| crystal | symmetry | system | method | result |
|---|---|---|---|---|
| RbCaInP2 | P-4m2 | - | PBEsol | calculated minimum direct band gap 0.953 eV |
| AlYLa2O6 | P3m1, #156 | - | PBEsol | softest optical mode frequency at q = 0 (negative if unstable) -202.1 1/cm; mean high-frequency relative permittivity 4.897; directionally averaged long-wavelength refractive index 2.213; Δn (ne − no) -0.050 |
| BiCuO3 | R-3c, #167 | - | SevenNet-l3i5 (machine-learned potential) | C44 43.84 GPa; VRH Poisson's ratio 0.331; aggregate compressional wave velocity VP 4.255 km/s; transverse wave speed cT in a polycrystalline solid 2.137 km/s; θD^el 296.6 K |
| SbTaSe4 | P-6m2, #187 | -3% biaxial strain in (0001), no Poisson relaxation | PBE+D3(BJ) | average nearest-neighbour interatomic distance 2.677 Å; minimum first-shell coordination distance d_min of Se 2.592 Å; maximum distance from Se to its first-shell neighbors 2.761 Å |
| HfSnS4 | P-3m1 | - | PBE+D3(BJ) | orientationally averaged effective hole mass (harmonic average) 0.713 m0 |
| Pt2Au2CdGe | P-6m2 | - | r2SCAN | near-Fermi-level density of states (DOS, window half-width ≈ 0.2 eV) 0.371 states/eV per atom |
| AlMnFe2O6 | P4/mmm, #123 | pressure: 8 GPa | PET-OMat-S (machine-learned potential) | cell volume per atom 10 Å³/atom |
| SrMgSeTe | R3m | on the lattice of BaMgSeTe | PBE | softest optical mode frequency at q = 0 (negative if unstable) 54.86 1/cm |